Calculated properties

B substituting for Si at the Σ5 (310)[001] symmetric tilt grain boundary in diamond-cubic Si, substituting for Si 1.0 Å from the boundary plane, charge 0, one solute atom per 0.94 nm²
functional: r2SCAN meta-GGA
remark: not checked against measurements; a carrier is delocalized, so it depends on the cell's size
E<sub>seg</sub> vs. substitutional solute in bulk Si (E<sub>seg</sub> < 0: segregation favored): 0.08 eV